| Compound | System | Functional | Internuclear distance of the Ti–F bond [Å] | Shortest Ti–O(hydroxide) distance [Å] | Longest Ti–OH bond [Å] | Length of the Ti–O(aqua) bond [Å] |
|---|---|---|---|---|---|---|
| [TiF(OH)3(H2O)2]− in water | distorted Oh, 2S+1 = 2 | B3LYP-D4/C-PCM with no outer waters | 1.931 | 1.965 | 1.983 | 2.375 |